We ran r²SCAN on a free-standing 1.1 nm thick (111) film of OsSi (Pm-3m) (13 atomic layers, both faces Si-terminated) (remark: not checked against measurements) and found that its E − E_bulk per atom (0 K, μ of excess atoms set to that of diamond-cubic Si) is 0.214 eV/atom and its E_excess/A_nominal at 0 K (surplus atoms vs. diamond Si) is 1.49 J m-2.

We ran HSE06 on F on O's site next to Zn on In's site in bixbyite In2O3 (Ia-3) (charge +1, spin 1/2, on the In site with 6 O at a mean 2.19 Å, about C1 symmetry, nucleus: O with 1 Zn at 2.05 Å and 3 In at 2.24 to 2.39 Å, 2.57 Å from the atom with the most spin) and found that its ¹⁷O isotropic hyperfine coupling constant is -45.5 MHz, its anisotropic ¹⁷O hyperfine coupling constant b (A∥ = a + 2b) is -66.4 MHz, its e²qQ/h for ¹⁷O is -7.67 MHz, its ηQ is 0.15, its net unpaired spin inside the atomic Voronoi polyhedron is 0.419 electrons and its s contribution to the site's PAW-sphere spin magnetisation is 0.009 electrons.

When CH₂CH₂I/Rh(111) precovered with hfac at a density of 1.3 nm⁻² (1.57 nm² cell, hfac: hexafluoroacetylacetonate) is calculated with rev-vdW-DF2 (remark: this method missed its lab check on clean surfaces; an adsorbed state may be short-lived), the formation energy relative to CH₄(g), HI(g) and H₂(g) is 0.30 eV.

When H diffusion along the coincidence interface of Ru(0001) with Al-terminated α-Al2O3(0001) (surface cell ratio 3:1, misorientation 30°, ε1 = -1.6% and ε2 = -1.6% in Al₂O₃) is calculated with RPBE (remark: the same calculation in r2SCAN missed its lab check; an idealized interface; some host atoms leave their sites in the lowest form; the cell's two interfaces act on each other across the thin layer), the relative stability of the H interstitial (energy above the lowest-energy H state there) is 0.00 eV.

When a Fe_C center in cubic diamond (C) (charge -1, spin 1/2, about C3v symmetry, nucleus: C with 4 C at 1.52 to 1.55 Å, 3.97 Å from the atom with the most spin, mean of 3 alike) is calculated with HSE06, the principal ¹³C hyperfine coupling constant of smallest magnitude is 9.39 MHz, the middle principal component of the carbon-13 HFC tensor (ordered by magnitude) is 9.54 MHz, the largest-magnitude principal component of the carbon-13 HFC tensor is 12.5 MHz and the core-polarization correction to the ¹³C Fermi-contact hyperfine coupling is -0.64 MHz.

When gaseous NH3 (name: ammonia) is calculated with G0W0@ωB97X-D3(BJ)//ωB97X-D3(BJ), the vertical ionization energy from occupied level 1 (counted from the HOMO, degenerate levels as one) is 10.9 eV and the vertical ionization energy from occupied level 2 (counted from the HOMO, degenerate levels as one) is 16.6 eV.

When an ordered monolayer of the aminosilane C10H17NSi (O-H* + R-SiMe2(NMe2) → O-SiMe2R* + HNMe2, R = phenyl) on hydroxylated monoclinic HfO2(-111), with 2.3 terminal OH and 2.3 bridging OH per nm² (2.29 molecules per nm², 1 per cell) is calculated with BEEF-vdW on rev-vdW-DF2 geometries (remark: not checked against measurements), the grafting energy per molecule from the vapour onto the ungrafted surface (favourable when negative) is -1.17 eV.

When an Inᵢ center in zinc-blende InP (F4̄3m, No. 216) (μ_tot(q = +3) = 0 μB, μ_tot(q = +2) = 1 μB) is calculated with HISS, the mass-weighted lattice relaxation ΔQ between the +3 and +2 charge states is 1.45 amu^½ Å and the peak atomic displacement for the +3/+2 charge-state pair is 0.06 Å.

When interstitial Co in zinc-blende GaSb (F-43m) is calculated with r²SCAN+rVV10, the r_min(Co–Ga), charge state q = +1 is 2.61 Å and the r_min(Co–Ga), charge state q = 0 is 2.41 Å.

We ran rev-vdW-DF2 on the oxygen adatom on the (111) face of iridium with a pre-existing C5H5 adlayer of 1.9 rings per nm² (slab cell with a surface area of 1.61 nm²) (remark: this method missed its lab check on clean surfaces; the layer has a lower arrangement that the search missed) and found that its formation energy w.r.t. H₂O(g) + H₂(g) is 0.44 eV.

When a single adatom of Ta at a step of type A (square microfacet) on Re(0001) is calculated with transition-state theory on RPBE with r²SCAN+rVV10's prefactor (remark: the same calculation in r2SCAN+rVV10 missed its lab check on barriers; the prefactor is assumed, and may be tenfold off), the exchange rate per path for step descent at 25 °C is 30 s⁻¹, the exchange rate per path for step descent at 100 °C is 4500 s⁻¹, the exchange rate per path for step descent at 250 °C is 1.4e+06 s⁻¹ and the exchange rate per path for step descent at 400 °C is 3.2e+07 s⁻¹.

We ran DD-RSH-CAM on an Auᵢ center in bixbyite Sc₂O₃ (remark: a lower state may be missing; a further charge may be stable; this method missed its lab check) and found that its q_min (lowest stable charge state) is -1 e.